DFT results

HSE06 predicts that rhombohedral cesium erbium selenide (CsErSe2) (space group R-3m) (at the lattice parameters of CsErS2) has a largest spin moment on one atom of 2.968 μB.
r²SCAN predicts that H4MnSb3NS6 (space group R3) has a largest spin moment on one atom of 4.473 μB.
HSE06 gives trigonal VHf3S2Se6 (space group P3m1) a largest spin moment on one atom of 1.773 μB.
HSE06 gives tetragonal FeSr2AsO6 (space group I4/m) (↑↓↑↓ spin stacking of (101) planes) a largest spin moment on one atom of 4.177 μB and a median energy of the optical transitions of 9.471 eV.